{"compound": "Mg₂In₆Bi intermetallic", "space_group": "C2/m", "method": "r²SCAN", "energy above hull [meV/atom]": 93}
{"compound": "scandium bismuth telluride (Sc₃Bi₂Te)", "space_group": "C2/m", "method": "r2SCAN+rVV10", "energy above hull [meV/atom]": 20}
{"compound": "titanium oxide (Ti₂O₃)", "space_group": "C2/c", "method": "r2SCAN+U", "energy above hull [meV/atom]": 0.0, "density [g/cm³]": 4.39, "experiment": "Ti2O3 (corundum, R-3c): density 4486 kg/m³ (calculated density)"}
{"compound": "gadolinium molybdenum oxide (Gd₃MoO₇)", "space_group": "Pnma", "method": "r2SCAN+U", "energy above hull [meV/atom]": 3}